Simulation summary

compound  space group  theory  result
Cu2MgSnSe4  I-42m  the study of doping limits (r2SCAN+rVV10, against HSE06's band edges)  lowest Fermi level attainable by p-type doping, referenced to the VBM 0.12 eV; n-type Fermi-level pinning position below the conduction band edge 0.36 eV; lower of the n-type and p-type doping limits 0.12 eV
zinc-blende CdTe  F-43m  the study of doping limits (r2SCAN+rVV10, against HSE06's band edges)  lowest Fermi level attainable by p-type doping, referenced to the VBM -0.25 eV; n-type Fermi-level pinning position below the conduction band edge -0.28 eV; lower of the n-type and p-type doping limits -0.28 eV
orthorhombic GaAl2N3  Cmc2_1  the study of doping limits (r2SCAN, against HSE06's band edges)  lowest Fermi level attainable by p-type doping, referenced to the VBM 0.32 eV; n-type Fermi-level pinning position below the conduction band edge -0.13 eV
B1 zinc monoxide  -  the study of doping limits (r2SCAN, against HSE06's band edges)  lowest Fermi level attainable by p-type doping, referenced to the VBM 0.72 eV; n-type Fermi-level pinning position below the conduction band edge -0.46 eV
alpha-strontium carbodiimide  Pnma  the study of doping limits (r2SCAN+rVV10, against HSE06's band edges)  lowest Fermi level attainable by p-type doping, referenced to the VBM 1.23 eV
tetragonal SnGe2O6  P4_2/mnm  the study of doping limits (r2SCAN, against HSE06's band edges)  lowest Fermi level attainable by p-type doping, referenced to the VBM 0.65 eV; n-type Fermi-level pinning position below the conduction band edge -1.57 eV; lower of the n-type and p-type doping limits -1.57 eV
tetragonal Zn2GeTe4  I-4  the study of doping limits (r2SCAN+rVV10, against HSE06's band edges)  lowest Fermi level attainable by p-type doping, referenced to the VBM 0.03 eV; n-type Fermi-level pinning position below the conduction band edge -0.017 eV
orthorhombic BiInTe  Pbam  the study of doping limits (r2SCAN+rVV10, against HSE06's band edges)  lowest Fermi level attainable by p-type doping, referenced to the VBM -0.18 eV; n-type Fermi-level pinning position below the conduction band edge -0.31 eV
witherite (barium carbonate)  -  the study of doping limits (r2SCAN, against HSE06's band edges)  lowest Fermi level attainable by p-type doping, referenced to the VBM 0.26 eV
orthorhombic Ge4S9  Pca2_1  the study of doping limits (r2SCAN+rVV10, against HSE06's band edges)  lowest Fermi level attainable by p-type doping, referenced to the VBM 0.16 eV
monoclinic HgGa4As4S  Cm  the study of doping limits (r2SCAN, against HSE06's band edges)  lowest Fermi level attainable by p-type doping, referenced to the VBM 0.30 eV; n-type Fermi-level pinning position below the conduction band edge 0.09 eV; lower of the n-type and p-type doping limits 0.09 eV
cubic Sc3AlO6  Ia-3  the study of doping limits (r2SCAN, against HSE06's band edges)  lowest Fermi level attainable by p-type doping, referenced to the VBM 0.75 eV; n-type Fermi-level pinning position below the conduction band edge -0.08 eV
Ag2GeS3  Cmc21  the study of doping limits (r2SCAN+rVV10, against HSE06's band edges)  lowest Fermi level attainable by p-type doping, referenced to the VBM -0.10 eV
tetragonal ZnIn2SnP4  I-4  the study of doping limits (r2SCAN+rVV10, against HSE06's band edges)  lowest Fermi level attainable by p-type doping, referenced to the VBM 0.33 eV; n-type Fermi-level pinning position below the conduction band edge 0.226 eV
tetragonal ordered CdTe0.5Se0.5  I-42d  the study of doping limits (r2SCAN, against HSE06's band edges)  lowest Fermi level attainable by p-type doping, referenced to the VBM -0.15 eV; n-type Fermi-level pinning position below the conduction band edge -0.723 eV
BeCdSn2P4  I-42m  the study of doping limits (r2SCAN, against HSE06's band edges)  lowest Fermi level attainable by p-type doping, referenced to the VBM 0.31 eV; n-type Fermi-level pinning position below the conduction band edge -0.28 eV; lower of the n-type and p-type doping limits -0.28 eV